When Cl-atom loss on electron ionization of gaseous NbCl4 (products: NbCl3⁺ + Cl + 2 e⁻) is calculated with B2GP-PLYP-D3(BJ)//ωB97X-D3(BJ) (remark: not checked against measurements), the reaction threshold energy from thermochemistry at 0 K is 12.09 eV.

When an unsupported 8-cation-layer (100) slab cleaved from ferroelectric o-Hf0.5Zr0.5O2 (Pca21) (polarization along the c axis, alternating Hf/Zr layers, coverage of 2 H2O per 26 Å² on each surface) is calculated with HSE06 on r2SCAN+rVV10 geometries (remark: not checked against measurements), the relative energy ΔE taking the bulk m-phase (P21/c) and isolated H2O at 0 K as zero is 67.1 meV per cation and the bulk energy of the parent phase with respect to monoclinic P21/c bulk is 66.5 meV per cation.

We ran HSE on an O vacancy near the interface of amorphous Al2O3 on amorphous InGa3Zn2O8 (0.7 Å into the amorphous Al2O3 from interface 1, total charge +2, reaction: H in the O vacancy + H on a nearby anion → the vacancy + H2) (remark: one path at one site in one model; not checked against measurements) and found that its activation barrier in the forward direction is 0.86 eV, its reverse activation energy is 0.54 eV and its reaction energy is 0.31 eV.

We ran rev-vdW-DF2 on r2SCAN+rVV10 geometries on one Ar atom on free-standing monolayer h-BN with a ten-atom hole (two fused rings) whose 8 rim atoms each carry one H (the relaxed defect's two sides differ, and one is called the upper) (remark: r2SCAN+rVV10 missed its lab check on the few such cases measured) and found that its adsorption energy (in its physisorption well on the upper side, negative if bound) is -0.093 eV.